compound  system  theory  remark  XPS chemical shift of N 1s vs. N bonded to 3 H in NH<sub>3</sub>(g) [eV]
α-cristobalite SiO<sub>2</sub>(101) slab with single (Q3) silanols at a coverage of 4.9 nm⁻²  N atom (in Cl2H2NSi; bonded to 2 H and Si; accepting an H bond from O, donating an H bond to O) of the adsorbed product of the step O-SiCl3* + NH3 → O-SiCl2(NH2)* + HCl (earlier: SiCl4 binds at O-H and loses Cl as HCl), surface coverage 0.61 nm⁻²  HSE06 ΔSCF on r2SCAN+rVV10 geometries  not checked against measurements; the product may have lower forms  -0.45